Computed values

Formula, Case, Theory, Remark, Σq_Bader over the cluster atoms [e], "Adhesion energy of the cluster to the support, without cluster relaxation energy (positive = attractive) [eV]"
a 2-atom Ru cluster on bare GaAs(110), "lowest form found, including any reaction with the surface", r²SCAN+rVV10, "an atom lies within the surface; it reacts with the surface, and a lower structure may well be missing", -0.44, 8.62